- TiAu2Cu (space group P4mm): SevenNet-l3i5 (machine-learned potential) second-order elastic constant C44 32.52 GPa, isotropic Poisson ratio (VRH) 0.436
- Li2MgZnBi2 (space group P-4m2): BLYP second-order elastic constant C44 19.17 GPa, isotropic Poisson ratio (VRH) 0.229, polycrystalline longitudinal sound velocity 3.079 km/s, polycrystalline transverse sound velocity 1.826 km/s, ΘD (elastic) 201.1 K
- Ba₂MgS₂I₂ (space group I4/mmm, tetragonal): SevenNet-0 (machine-learned potential) second-order elastic constant C44 9.67 GPa, isotropic Poisson ratio (VRH) 0.304, polycrystalline longitudinal sound velocity 3.201 km/s, polycrystalline transverse sound velocity 1.698 km/s, ΘD (elastic) 175.7 K
- IrPd₃Zn₄ (space group P4/mmm, tetragonal): MACE-MPA-0 (machine-learned potential) second-order elastic constant C44 84.81 GPa, isotropic Poisson ratio (VRH) 0.366, polycrystalline longitudinal sound velocity 4.215 km/s, polycrystalline transverse sound velocity 1.938 km/s, ΘD (elastic) 267.9 K
- AgZnAsSe₄ (space group I4̄, tetragonal): SevenNet-l3i5 (machine-learned potential) second-order elastic constant C44 12.62 GPa, isotropic Poisson ratio (VRH) 0.300, polycrystalline longitudinal sound velocity 2.707 km/s, polycrystalline transverse sound velocity 1.448 km/s, ΘD (elastic) 164.0 K
- Ba2CrTaSO5 (space group I4mm): SevenNet-0 (machine-learned potential) (remark: not the ground state) second-order elastic constant C44 56.35 GPa, isotropic Poisson ratio (VRH) 0.257, polycrystalline longitudinal sound velocity 5.032 km/s, polycrystalline transverse sound velocity 2.878 km/s, ΘD (elastic) 384.6 K
- Pt₃Au₂ (space group R3̄m, rhombohedral): EAM (force field) second-order elastic constant C44 40.33 GPa, isotropic Poisson ratio (VRH) 0.396, polycrystalline longitudinal sound velocity 3.506 km/s, polycrystalline transverse sound velocity 1.453 km/s, ΘD (elastic) 191.5 K
- CsKNa2S2 (space group P4mm): PET-OMat-S (machine-learned potential) second-order elastic constant C44 7.97 GPa, isotropic Poisson ratio (VRH) 0.298, polycrystalline longitudinal sound velocity 3.527 km/s, polycrystalline transverse sound velocity 1.892 km/s, ΘD (elastic) 204.4 K
- MgScPtZn (space group F4̄3m, cubic): HSE06 second-order elastic constant C44 66.86 GPa, isotropic Poisson ratio (VRH) 0.313, polycrystalline longitudinal sound velocity 4.457 km/s, polycrystalline transverse sound velocity 2.323 km/s, ΘD (elastic) 300.2 K
- Sn4SSe2Te (space group R3m): PET-OMAD-S (machine-learned potential) second-order elastic constant C44 44.55 GPa, isotropic Poisson ratio (VRH) 0.301, polycrystalline longitudinal sound velocity 3.692 km/s, polycrystalline transverse sound velocity 1.968 km/s, ΘD (elastic) 219.1 K
- AgGa₂BiTe₂ (space group I4̄m2, tetragonal): SevenNet-0 (machine-learned potential) second-order elastic constant C44 13.15 GPa, isotropic Poisson ratio (VRH) 0.363, polycrystalline longitudinal sound velocity 2.883 km/s, polycrystalline transverse sound velocity 1.337 km/s, ΘD (elastic) 140.2 K
- ordered BaAl₂Si₁.₅Sn₀.₅ (space group P4̄m2, tetragonal): PET-MAD-S 1.6 (machine-learned potential) second-order elastic constant C44 34.50 GPa, isotropic Poisson ratio (VRH) 0.313